## CaLaZn [I4mm, #107]
hybrid DFT (HSE06) results
remark: without LO-TO splitting
top optical phonon: 146 cm-1

## Ta3WCo2 [Fmm2], -0.75% biaxial strain in the (001) plane
DFT (r2SCAN) results
volume: 14.8 Å³/atom

## CaHgF4 [P4/mmm, #123]
hybrid DFT (HSE06) results
remark: doubtful: it includes the strain energy of another functional's geometry
energy of mixing from CaF2 and HgF2 in the Fm-3m structure: -0.085 meV/atom

## YInSe2 [R3m]
hybrid DFT (HSE06) results
volume: 28.9 Å³/atom

## Ti2Ru3AgAl2 [P4/mmm, #123]
PET-OMAD-S (machine-learned potential) results
bulk modulus: 174 GPa

## BaGaPO [P3m1, #156]
DFT-PBEsol results
remark: without LO-TO splitting
top optical phonon: 546 cm-1

## RbCsIn2Se4 [P-6m2, #187]
vdW-DF3-opt2 results
computed band gap: 0.97 eV

## Ag2HgSnS2Se2 [Fmm2, #42], +2.4% equibiaxial strain in (001)
DFT (r2SCAN) results
lowest optical phonon at the zone centre (negative if imaginary): 16.99 cm⁻¹

## NbO-type tungsten mononitride, -2% equibiaxial strain in (001)
DFT-PBEsol results
resistivity from phonons at 300 K (in the basal plane): 14.30 μΩ cm
resistivity from phonons at 300 K (along c): 15.02 μΩ cm
electron-phonon coupling constant λ: 0.477
electrons' mean free path at 300 K: 7.798 nm

## Mn3Ni [Pm-3m, #221]
RPA@r²SCAN results
remark: doubtful
energy of formation: 0.03 eV/atom

## inverse perovskite Ca3SnO
CHGNet 0.3.0 (machine-learned potential) results
lowest optical phonon at the zone centre (negative if imaginary): -184.8 cm⁻¹

## Ca2AgAuO4 [C2/m]
hybrid DFT (HSE06) results
lowest optical phonon at the zone centre (negative if imaginary): 76.03 cm⁻¹

## NaBiSn2O6 [R3, #146]
WC results
hole mass (harmonic mean over directions): 1.708 m_e

## Y2LuCd3 [P-3m1, #164]
DFT-PBEsol results
density of states within about 0.4 eV of the Fermi level: 0.887 states/eV per atom
energy of mixing from YCd and LuCd in the Pm-3m structure: -1.115 meV/atom

## Y2ZnIn3 [Cm], on the lattice of Ca2ZnIn3
BEEF-vdW results
density of states within about 0.2 eV of the Fermi level: 0.574 states/eV per atom

## TaW2 [Fd-3m], on the lattice of TaV2
hybrid DFT (HSE06) results
computed band gap: 0.00 eV